DFT results

crystal & space group & case & method & remark & result \\
\hline
excess Ir atom in non-crystalline Zr$_2$Al$_2$O$_7$ & - & total charge -1, E$_F$ halfway between the band edges, sample mean over cells with the metal at each cell's lowest-energy site & DD-PBE0 on r2SCAN geometries & not checked against measurements; a learned potential made the glass & solution energy (against a free Ir atom) -1.77 eV \\
RuTi & Pm$\bar{3}$m & osmium replacing titanium, chemical potentials bounded by the elemental phases or spontaneous vacancy formation, competing compounds not considered & RPBE on r2SCAN geometries & not checked against measurements; may not be converged with the cell's size & solution energy (Ru-rich, Os from bulk Os) 1.34 eV; solution energy (Ti-rich, Os from bulk Os) 2.82 eV \\
Ni$_2$Al$_3$ & P$\bar{3}$m1 & one I atom captured by the Ni monovacancy, 4 Ni and 5 Al around I, one Al hop giving V_Al + Al_Ni, vacancy E$_f$ included, relative to I in I2(g) and removed Ni in its elemental phase & PBEsol on rescaled r2SCAN geometries & not checked against measurements & solution energy (without zero-point energy) 4.59 eV; solution energy (with zero-point energy from r2SCAN) 4.61 eV \\
rhodium silicide & Pnma & chromium interstitial & PBEsol on r2SCAN geometries & not checked against measurements & solution energy (against bulk Cr) 3.47 eV \\
niobium(IV) carbide & Fm$\bar{3}$m & beryllium interstitial & optB86b-vdW on r2SCAN geometries & not checked against measurements & solution energy (against bulk Be) 2.79 eV \\
extra Ge atom in hydrogenated amorphous silicon carbide (SiC:H) with 42% H & - & total charge +2, E$_F$ halfway between the band edges, sample mean over cells with the metal at each cell's lowest-energy site & r2SCAN+rVV10 on r2SCAN geometries & not checked against measurements; the glass is a bond-switching model; charge or spin leaves the guest in some cells & solution energy (against bulk Ge) 4.08 eV; solution energy (against a free Ge atom) 0.03 eV \\
tungsten mononitride & Pm$\bar{3}$m & one He atom captured by the W monovacancy, He coordination: 4 N, includes vacancy creation, reference states: gaseous He, pure element for removed W & RPBE on rescaled r2SCAN geometries & not checked against measurements & solution energy (without zero-point energy) 5.15 eV; solution energy (with zero-point energy from r2SCAN) 5.26 eV \\
RhAl & Pm-3m & Cu on Rh's site & r²SCAN & not checked against measurements & solution energy (against bulk Cu and bulk Rh) 2.16 eV \\
zirconium diboride & P6/mmm & iron replacing boron & r²SCAN & not checked against measurements; may not be converged with the cell's size & solution energy (against bulk Fe and bulk B) 4.28 eV \\
isolated Co atom dissolved in compacted a-SiO$_2$ & - & total charge +3, E$_F$ halfway between the band edges, sample mean over cells with the metal at each cell's lowest-energy site & r2SCAN+rVV10 on r2SCAN geometries & not checked against measurements; the glass is a bond-switching model; charge or spin leaves the guest in some cells & solution energy (against bulk Co) 7.40 eV; solution energy (against a free Co atom) 2.51 eV \\
amorphous-phase ZnSnO$_3$ & - & one H2 molecule, site of lowest insertion energy in one supercell, nearest atom of the unperturbed glass 2.32 Å from its center, tightest contact H–O 2.23 Å & PBE0-D3(BJ) on r2SCAN+rVV10 geometries & not checked against measurements; a learned potential made the glass; for the intact gas, which may also react with the glass & solution energy (from the free gas, negative if bound) 0.23 eV \\
tantalum mononitride & P$\bar{6}$m2 & one Ar atom captured by the N monovacancy, Ar neighbors: 6 Ta + 8 N, incl. vacancy formation energy, μ(Ar) from Ar(g), μ(N) from elemental N & PBEsol on rescaled r2SCAN geometries & not checked against measurements & solution energy (without zero-point energy) 13.72 eV; solution energy (with zero-point energy from r2SCAN) 13.79 eV \\
CuAl2 & I4/mcm & Y on Cu's site, rich limits set by the pure elements or spontaneous vacancies, ignoring other compounds & optB86b-vdW on r2SCAN geometries & not checked against measurements & solution energy (Cu-rich, Y from bulk Y) 2.01 eV; solution energy (Al-rich, Y from bulk Y) 1.53 eV \\
an extra Au atom in amorphous Ru72B28 & - & relaxed from the largest voids, mean over sites & r²SCAN & not checked against measurements; a learned potential made the glass & solution energy (against bulk Au) 1.90 eV \\
Ta$_4$N$_3$ & I4/mmm & titanium replacing tantalum, B1-derived structure with ordered vacancies, energetically preferred inequivalent site & r²SCAN & not checked against measurements; the ideal crystal is unstable in this method & solution energy (against bulk Ti and bulk Ta) -1.49 eV \\
Ti2AlN & P63/mmc & Fe on N's site & PBEsol on r2SCAN geometries & not checked against measurements & solution energy (against bulk Fe and N2) 7.46 eV \\
ScAl & Pm$\bar{3}$m & tin replacing scandium, chemical potentials bounded by the elemental phases or spontaneous vacancy formation, competing compounds not considered & optB86b-vdW on r2SCAN geometries & not checked against measurements; may not be converged with the cell's size & solution energy (Sc-rich, Sn from bulk Sn) 1.47 eV; solution energy (Al-rich, Sn from bulk Sn) 0.52 eV \\
cobalt disilicide & Fm$\bar{3}$m & chromium replacing cobalt & RPBE on r2SCAN geometries & not checked against measurements & solution energy (against bulk Cr and bulk Co) 2.29 eV \\
excess Ir atom in non-crystalline Y$_2$Si$_2$O$_7$ & - & total charge +1, E$_F$ halfway between the band edges, sample mean over cells with the metal at each cell's lowest-energy site & PBEsol on r2SCAN geometries & not checked against measurements; a learned potential made the glass; the glass settled further in some cells & solution energy (against bulk Ir) 3.62 eV; solution energy (against a free Ir atom) -4.75 eV \\
ditantalum nitride & P$\bar{3}$1m & zirconium replacing tantalum & optB86b-vdW on r2SCAN geometries & not checked against measurements & solution energy (against bulk Zr and bulk Ta) -0.63 eV \\
purple gold & Fm$\bar{3}$m & calcium replacing gold, chemical potentials bounded by the elemental phases or spontaneous vacancy formation, competing compounds not considered & r²SCAN & not checked against measurements & solution energy (Au-rich, Ca from bulk Ca) 3.61 eV; solution energy (Al-rich, Ca from bulk Ca) 2.16 eV \\
titanium monosilicide & Pnma & niobium replacing silicon, chemical potentials bounded by the elemental phases or spontaneous vacancy formation, competing compounds not considered & RPBE on r2SCAN geometries & not checked against measurements & solution energy (Ti-rich, Nb from bulk Nb) 1.63 eV; solution energy (Si-rich, Nb from bulk Nb) 3.11 eV \\
an extra Ge atom in hydrogenated amorphous carbon (a-C:H) with 36% H & - & charge 0, mean over cells' lowest sites & r2SCAN+rVV10 on r2SCAN geometries & not checked against measurements; the glass is a bond-switching model; the glass settled further in some cells & solution energy (against bulk Ge) 1.79 eV; solution energy (against a free Ge atom) -2.27 eV \\
amorphous-phase As$_2$Se$_3$ & - & one He atom, site of lowest insertion energy in one supercell, nearest atom of the unperturbed glass 2.98 Å from its center, tightest contact He–Se 3.08 Å & r2SCAN on r2SCAN+rVV10 geometries & not checked against measurements; a learned potential made the glass & solution energy (from the free gas, negative if bound) 0.06 eV \\